Calculated properties

* ZnSiN2 (space group I-42d): r²SCAN effective mass of holes in the a–b plane 1.3 mₑ, c-axis hole mass m$_{h}$,c 1.6 mₑ
* NiCaBaF$_{7}$ (space group P2$_{1}$/c, #14): r2SCAN+U a-axis hole effective mass 8.9 mₑ
* La2MnO6 (space group C2/c): r2SCAN+U m$_{h}$* (8° from c*) 2.2 mₑ, effective hole mass along a direction 8° from the a axis 2.5 mₑ, m$_{h}$* (∥ b) 13 mₑ
* FeNa$_{2}$KO$_{3}$ (space group Pnma, #62): r2SCAN+U c-axis hole mass m$_{h}$,c 5.8 mₑ, m$_{h}$* (∥ b) 11 mₑ, a-axis hole effective mass 15 mₑ
* Ca$_{2}$Na$_{2}$CsF$_{7}$ (space group I4/mmm, #139): r²SCAN effective mass of holes in the a–b plane 3.5 mₑ
* Cu$_{2}$Sr$_{2}$TeO$_{6}$Br$_{2}$ (space group P2$_{1}$/c, #14): r²SCAN c-axis hole mass m$_{h}$,c 10 mₑ, m$_{h}$* (∥ b) 12 mₑ, m$_{h}$* (⊥ bc plane) 44 mₑ
* Ta$_{4}$HfBa$_{3}$O$_{15}$ (space group Pc, #7): r²SCAN a-axis hole effective mass 1.2 mₑ
* C$_{16}$H$_{18}$Br$_{2}$N$_{2}$NiO$_{2}$S$_{4}$ (space group P$\bar{1}$, #2): r2SCAN+rVV10 effective hole mass along a direction 18° from the a axis 6.5 mₑ, hole effective mass at 12° from [10$\bar{1}$] 15 mₑ, m$_{h}$* (11° from b*) 49 mₑ
* TiNp$_{2}$K$_{3}$S$_{6}$ (space group C2/m, #12): r²SCAN m$_{h}$* (∥ b) 1.0 mₑ, a-axis hole effective mass 1.3 mₑ, out-of-plane hole effective mass (⊥ ab) 12 mₑ
* Aurivillius-phase barium bismuth tantalate (space group I4/mmm, #139): r²SCAN effective mass of holes in the a–b plane 1.9 mₑ, c-axis hole mass m$_{h}$,c 40 mₑ
* TiPr$_{2}$O$_{5}$ (space group Pnma, #62): r²SCAN m$_{h}$* (∥ b) 1.9 mₑ, c-axis hole mass m$_{h}$,c 2.0 mₑ
* Na$_{3}$Au(S$_{2}$O$_{3}$)$_{2}$·2H$_{2}$O (space group P2$_{1}$/c, #14): r²SCAN a-axis hole effective mass 43 mₑ